Calculated properties

Calculations on LaRhCo2 in R-3m with r²SCAN yield an E_f of -0.16 eV per atom. Calculations on SrKP in F-43m with PET-OMat-S (machine-learned potential) yield an E_f of -0.66 eV per atom. With HSE12s, we obtain for PdPtSc2 in P4/mmm (remark: without LO-TO splitting) a highest-frequency Γ mode without LO–TO splitting of 307 cm^-1. With HSE06+D3, we obtain for Hg2Br3I in Cm a cell volume per atom of 37.4 Å³ per atom. Calculations on Zr3Se4Te2 in P-3m1 with rVV10 yield a frequency of the lowest Γ-point optical mode (negative values denote imaginary frequencies) of 20.47 cm^-1. With PBEsol, we obtain for Zn2Mg2SeS3 in C2 a frequency of the lowest Γ-point optical mode (negative values denote imaginary frequencies) of 87.15 cm^-1, an average high-frequency dielectric constant of 5.237 and an orientationally averaged refractive index in the long-wavelength limit of 2.288. Calculations on RhRbCs2F6 in R-3 (+0.75% shear, axes [11-20] and [0001]) with PBEsol (remark: without LO-TO splitting) yield a highest-frequency Γ mode without LO–TO splitting of 533 cm^-1. With PBEsol, we obtain for IrFe3Rb2As4 in C222 (remark: doubtful) a Poisson's ratio (Voigt–Reuss–Hill average) of 0.264, an aggregate compressional wave velocity V_P of 3.627 km/s, a transverse wave speed c_T in a polycrystalline solid of 2.054 km/s and a θ_D^el of 248.3 K. Calculations on HfSi2GeS8 in Cmm2 with r²SCAN yield a computed VBM–CBM gap of 0.00 eV. Calculations on boron subphosphide in R-3m with PBEsol yield a frequency of the lowest Γ-point optical mode (negative values denote imaginary frequencies) of 323.5 cm^-1, a Tr(κ_L)/3 at room temperature of 198.3 W/m·K, a 300 K lattice thermal conductivity (LTC) transverse to the c axis of 208.1 W/m·K, a c-axis component of the lattice thermal conductivity tensor at room temperature of 178.8 W/m·K and a direction-averaged lattice contribution to the thermal conductivity at room temperature with every element isotopically pure of 222.8 W/m·K. In the lab, B6P (R-3m) shows a thermal conductivity of 38 W/(m K) (boron carbide type, polycrystal, 300 K). Calculations on Zn3CdSe2Te2 in Cm with HSE06 yield a shortest Cd–X distance (X in the first shell) of 2.658 Å and a distance from Cd to its farthest first-shell neighbor of 2.806 Å. With PET-OMat-S (machine-learned potential), we obtain for Nb3TaC4 in I4/mmm a Hill shear modulus of 159.5 GPa, an isotropic Young's modulus in the Voigt–Reuss–Hill (VRH) scheme of 405.0 GPa, an ω_max(Γ) of the simulation cell of 577.3 cm^-1, a Poisson's ratio (Voigt–Reuss–Hill average) of 0.269, an aggregate compressional wave velocity V_P of 7.388 km/s and a transverse wave speed c_T in a polycrystalline solid of 4.151 km/s.